With SCAN, we obtain for hexagonal B2Nb (+6.75% [1-100]/[11-20] shear strain) a DOS near E_F (about ±0.2 eV) of 0.326 states/eV per atom and an avg. Fermi velocity v_F of 8.402 10⁵ m/s.

With PBEsol, we obtain for TiAl3-type Pt3V (uniaxial [001] strain of -3%, laterally clamped) a DOS near E_F (about ±0.2 eV) of 0.943 states/eV per atom, an avg. Fermi velocity v_F of 2.953 10⁵ m/s, a spin polarisation of the electronic states near the Fermi level of 12.44 %, a largest single-site spin moment (m_max) of 0.191 μB, an elastic strain energy of 16.46 meV per atom and a uniaxial stress σ (positive in tension) of -12.44 GPa. In the lab, unstrained Pt3V (phase not stated) shows an ordered moment of 1 μB (for V, 1.7 K, atomically ordered).